Simulation summary

Within DFT (LDA), polar orthorhombic (Pca21) Hf0.5Zr0.5O2 with Y on 12.5% of the cation sites and Mo on 6.25% of the cation sites (stress-free, one quasi-random Hf13Zr13Y4Mo2O64 cell, uniform polarization reversal through the tetragonal structure) (remark: the same calculation in r2SCAN+rVV10 missed its lab check; the tetragonal structure is distorted; real films switch at far lower fields) is found to have an Ec (intrinsic, max. path slope, forward) of 11.7 MV/cm and a theoretical intrinsic coercivity from the steepest slope of the polarization-reversal path, backward of 11.0 MV/cm. Ca/Ta co-substituted Pca2₁ Hf0.5Zr0.5O2 (Ca on 6.25% of cation sites, Ta on 12.5% of cation sites) (stress-free, one Hf13Zr13Ta4Ca2O64 SQS, homogeneous ferroelectric reversal, oxygen shifting across the cation planes via the Pbcm phase) was studied in DFT (r2SCAN) (remark: the same calculation in r2SCAN+rVV10 missed its lab check; real films switch at far lower fields), where its Ec (intrinsic, max. path slope, forward) equals 17.7 MV/cm and its theoretical intrinsic coercivity from the steepest slope of the polarization-reversal path, backward equals 21.3 MV/cm.